Calculated properties

Calculations on the reaction MoCl5 → MoCl4* + Cl* at a full inhibitor layer of (dimethylamino)trimethylsilane (bound by SiMe3(NMe2) → SiC3H9* + C2H6N*; 1.1 per nm²), less one molecule per cell, on 0.25 ML O(hcp)/Ru(0001) in the (2×2) phase (lateral cell area 1.76 nm², under 10 Pa of gas) with transition-state theory on optB88-vdW//r²SCAN+rVV10 (remark: not checked against measurements; an unconfirmed saddle; other bonds change too; with estimated vibrations) yield a Arrhenius activation energy of the reaction from the adsorbed state (400 °C) of 0.49 eV, a log10 of the rate constant of the reaction from the adsorbed state in s⁻¹ (400 °C) of 9.6, a log10 of the reverse rate constant in s⁻¹ (400 °C) of 7.8 and a log10 of the forward rate per site in s⁻¹, ignoring the reverse reaction (400 °C) of 4.1.